Relaxed structures from a DFT study of Rh(CH3C(O)CHC(CH2)O)(acac)2 adsorbed on Rh(111) precovered with 23.5 B per nm²

They can include metastable forms and reference structures, such as a clean host or a free molecule. Learned potentials proposed many of the starting structures, and made any amorphous part.

A slab (B37C15H20O6Rh101), relaxed in rev-vdW-DF2 with the first 50 atoms held:
179
Lattice="13.4753 0 0 -6.7377 11.67 0 0 0 30" pbc="T T F"
Rh 0 1.556 6
Rh 2.695 1.556 6
Rh 5.39 1.556 6
Rh 8.085 1.556 6
Rh 10.78 1.556 6
Rh -1.347 3.89 6
Rh 1.348 3.89 6
Rh 4.043 3.89 6
Rh 6.738 3.89 6
Rh 9.433 3.89 6
Rh -2.695 6.224 6
Rh 0 6.224 6
Rh 2.695 6.224 6
Rh 5.39 6.224 6
Rh 8.085 6.224 6
Rh -4.043 8.558 6
Rh -1.347 8.558 6
Rh 1.348 8.558 6
Rh 4.043 8.558 6
Rh 6.738 8.558 6
Rh -5.39 10.892 6
Rh -2.695 10.892 6
Rh 0 10.892 6
Rh 2.695 10.892 6
Rh 5.39 10.892 6
Rh 1.348 0.778 8.2
Rh 4.043 0.778 8.2
Rh 6.738 0.778 8.2
Rh 9.433 0.778 8.2
Rh 12.128 0.778 8.2
Rh 0 3.112 8.2
Rh 2.695 3.112 8.2
Rh 5.39 3.112 8.2
Rh 8.085 3.112 8.2
Rh 10.78 3.112 8.2
Rh -1.347 5.446 8.2
Rh 1.348 5.446 8.2
Rh 4.043 5.446 8.2
Rh 6.738 5.446 8.2
Rh 9.433 5.446 8.2
Rh -2.695 7.78 8.2
Rh 0 7.78 8.2
Rh 2.695 7.78 8.2
Rh 5.39 7.78 8.2
Rh 8.085 7.78 8.2
Rh -4.043 10.114 8.2
Rh -1.347 10.114 8.2
Rh 1.348 10.114 8.2
Rh 4.043 10.114 8.2
Rh 6.738 10.114 8.2
Rh 8.089 0.019 10.34
Rh 1.35 6.995 10.317
Rh 4.037 6.998 10.344
Rh -5.374 9.343 10.33
Rh 0.002 9.335 10.335
Rh 2.695 9.336 10.312
Rh 5.378 9.343 10.326
Rh 2.702 0.009 10.428
Rh 1.343 2.325 10.389
Rh 4.044 2.333 10.384
Rh 9.461 2.342 10.369
Rh 12.114 2.324 10.404
Rh 6.754 2.356 10.372
Rh 2.685 4.647 10.368
Rh 0.001 4.659 10.373
Rh 5.384 4.672 10.373
Rh 8.065 4.677 10.391
Rh 10.775 4.669 10.394
Rh -1.348 7.01 10.356
Rh 6.737 7.003 10.366
Rh 9.431 6.982 10.42
Rh -2.675 9.338 10.398
Rh 6.728 11.642 10.36
Rh -1.353 11.669 10.378
Rh 4.041 11.667 10.39
Rh -0.025 1.505 12.529
Rh 0.04 6.189 12.527
Rh 3.971 8.543 12.528
Rh 6.709 8.593 12.513
Rh 5.464 1.548 12.618
Rh 8.123 1.619 12.596
Rh 4.051 3.907 12.556
Rh 9.419 3.969 12.615
Rh 2.71 6.246 12.575
Rh 1.366 8.513 12.569
Rh -4.052 8.562 12.555
Rh -0.001 10.946 12.562
Rh 2.653 10.873 12.642
Rh 5.315 6.277 12.667
Rh -5.455 10.883 12.678
Rh 5.353 10.872 12.738
Rh -1.394 3.865 12.835
Rh 6.78 3.951 12.793
Rh -2.675 6.284 12.823
Rh -1.316 8.6 12.755
Rh 2.716 1.57 12.933
Rh 1.334 3.842 12.889
Rh -2.738 10.849 12.865
Rh 10.716 1.607 12.957
Rh 8.039 6.289 13.001
B 0.074 9.547 14.05
B 7.046 0.748 14.092
B -0.146 2.914 14.064
B -1.192 5.425 14.061
B 9.138 0.497 14.213
B 4.211 0.69 14.152
B 10.534 3.293 14.203
B 2.786 4.863 14.187
B 9.537 5.44 14.167
B 1.369 5.699 14.215
B 5.516 7.998 14.202
B -5.25 9.272 14.174
B 2.753 9.377 14.175
B 12.049 0.562 14.394
B 5.604 3.209 14.355
B 5.599 4.959 14.408
B 0.241 7.931 14.371
B 7.307 7.927 14.426
B -2.585 8.163 14.448
B 4.513 9.278 14.426
B 4.052 10.892 14.436
B 1.517 0.541 14.473
B 6.362 6.516 14.464
B -1.416 7.085 14.532
B -3.514 9.448 14.467
B -4.339 10.855 14.537
B 1.111 10.861 14.456
B 4.154 2.335 14.606
B 7.328 5.079 14.711
B 0 1.319 14.758
B 5.633 1.539 14.83
B 1.329 2.3 14.758
B 2.675 3.201 14.824
B 4.142 4.065 14.769
B 0.022 6.34 14.833
B 10.513 0.737 15.147
B 1.352 9.222 15.21
C 9.444 5.019 15.703
C 10.197 3.659 15.756
O 8.013 4.836 15.868
O 8.25 2.337 16.107
Rh 7.01 0.67 16.184
C 9.486 2.454 16.282
H 11.145 3.78 16.306
O -0.986 10.793 16.481
C 10.376 1.344 16.635
O 1.454 9.363 16.641
H 9.39 6.941 16.695
C 9.878 5.962 16.814
H -2.509 6.112 16.804
H -2.226 8.748 16.955
H 11.333 1.671 17.059
H 1.579 6.771 17.166
H -0.162 7.072 17.218
H 9.881 0.585 17.255
C -1.945 10.845 17.341
O 6.009 1.921 17.53
H -3.691 9.592 17.524
C -2.599 9.52 17.636
C 0.791 7.296 17.726
C 1.035 8.771 17.73
H 9.582 5.533 17.787
C 4.329 0.302 18.036
O 7.986 0.082 18.091
C 4.905 1.581 18.073
H 3.704 3.339 18.057
H 3.427 0.152 18.629
H 0.734 6.908 18.75
H -2.379 9.237 18.678
C 4.198 2.696 18.804
C 0.887 9.513 18.888
C 1.044 10.926 19.022
H 4.929 3.316 19.339
H 3.436 2.319 19.497
H 0.655 8.957 19.796
C 0.964 11.514 20.415
H 6.795 0.466 20.479
H 8.56 0.513 20.572
H 0.937 10.754 21.205

A slab (B37Rh100), relaxed in rev-vdW-DF2 with the first 50 atoms held:
137
Lattice="13.4753 0 0 -6.7377 11.67 0 0 0 30" pbc="T T F"
Rh 0 1.556 6
Rh 2.695 1.556 6
Rh 5.39 1.556 6
Rh 8.085 1.556 6
Rh 10.78 1.556 6
Rh -1.347 3.89 6
Rh 1.348 3.89 6
Rh 4.043 3.89 6
Rh 6.738 3.89 6
Rh 9.433 3.89 6
Rh -2.695 6.224 6
Rh 0 6.224 6
Rh 2.695 6.224 6
Rh 5.39 6.224 6
Rh 8.085 6.224 6
Rh -4.043 8.558 6
Rh -1.347 8.558 6
Rh 1.348 8.558 6
Rh 4.043 8.558 6
Rh 6.738 8.558 6
Rh -5.39 10.892 6
Rh -2.695 10.892 6
Rh 0 10.892 6
Rh 2.695 10.892 6
Rh 5.39 10.892 6
Rh 1.348 0.778 8.2
Rh 4.043 0.778 8.2
Rh 6.738 0.778 8.2
Rh 9.433 0.778 8.2
Rh 12.128 0.778 8.2
Rh 0 3.112 8.2
Rh 2.695 3.112 8.2
Rh 5.39 3.112 8.2
Rh 8.085 3.112 8.2
Rh 10.78 3.112 8.2
Rh -1.347 5.446 8.2
Rh 1.348 5.446 8.2
Rh 4.043 5.446 8.2
Rh 6.738 5.446 8.2
Rh 9.433 5.446 8.2
Rh -2.695 7.78 8.2
Rh 0 7.78 8.2
Rh 2.695 7.78 8.2
Rh 5.39 7.78 8.2
Rh 8.085 7.78 8.2
Rh -4.043 10.114 8.2
Rh -1.347 10.114 8.2
Rh 1.348 10.114 8.2
Rh 4.043 10.114 8.2
Rh 6.738 10.114 8.2
Rh -5.373 9.334 10.33
Rh 0 9.345 10.336
Rh 5.379 9.34 10.333
Rh 2.695 0.007 10.42
Rh 5.377 0.004 10.359
Rh 8.089 0.006 10.37
Rh 10.779 0.006 10.399
Rh -1.342 2.34 10.372
Rh 1.346 2.332 10.378
Rh 4.029 2.339 10.356
Rh 9.436 2.335 10.361
Rh 6.751 2.351 10.354
Rh -2.697 4.677 10.358
Rh 0 4.667 10.387
Rh 2.683 4.664 10.356
Rh 5.384 4.667 10.364
Rh 8.088 4.673 10.385
Rh -1.359 7.009 10.369
Rh 1.338 7.007 10.359
Rh 4.043 6.996 10.374
Rh 6.739 6.99 10.363
Rh 9.428 6.98 10.425
Rh -2.676 9.337 10.402
Rh 2.695 9.345 10.355
Rh 6.731 11.641 10.351
Rh -0.002 1.493 12.522
Rh 5.391 1.581 12.517
Rh 4.025 3.916 12.522
Rh 9.409 3.861 12.55
Rh 6.725 8.546 12.515
Rh 8.095 1.614 12.61
Rh 10.774 1.572 12.648
Rh 0.021 6.192 12.566
Rh 2.7 6.263 12.596
Rh -4.023 8.522 12.59
Rh 4.001 8.532 12.567
Rh 1.383 8.567 12.587
Rh -5.449 10.844 12.634
Rh -0.038 10.99 12.565
Rh -1.387 3.859 12.748
Rh 6.734 3.901 12.707
Rh 5.329 6.241 12.738
Rh -1.329 8.574 12.739
Rh 5.403 10.847 12.71
Rh -2.703 6.261 12.757
Rh -2.746 10.844 12.845
Rh 2.696 10.945 12.83
Rh 1.337 3.852 12.868
Rh 8.068 6.241 12.871
Rh 2.704 1.546 12.95
B -0.171 2.943 14.019
B 0.014 9.528 13.996
B 4.293 0.659 14.123
B 10.606 4.579 14.164
B 2.799 4.857 14.165
B 1.342 5.675 14.211
B 5.644 7.859 14.249
B -5.208 9.249 14.179
B 11.929 0.648 14.332
B 6.995 0.692 14.277
B -1.361 5.351 14.255
B 2.947 9.372 14.286
B 1.423 0.55 14.44
B 5.68 3.179 14.434
B 7.447 7.845 14.373
B 0.229 7.869 14.448
B 4.719 9.186 14.441
B 1.113 10.771 14.371
B 8.659 0.661 14.468
B 10.258 0.667 14.536
B 4.19 2.319 14.503
B 9.029 4.636 14.505
B 5.719 4.892 14.459
B 6.554 6.41 14.482
B -1.432 7.098 14.512
B -2.582 8.214 14.486
B -3.482 9.522 14.508
B 4.234 10.761 14.462
B -4.435 10.855 14.518
B 7.453 4.91 14.551
B -0.092 1.367 14.743
B 1.289 2.31 14.732
B 4.176 4.044 14.718
B 5.652 1.518 14.777
B 2.684 3.162 14.752
B 1.387 9.079 14.822
B -0.047 6.256 14.852
